tetragonal La4YLiS8 (I-4, no. 82)
functional: r2SCAN meta-GGA
remark: doubtful: the cell and its end members may not have kept one structure
ΔE_mix vs. I-4 La5LiS8 and I-4 Y5LiS8: 4.055 meV/atom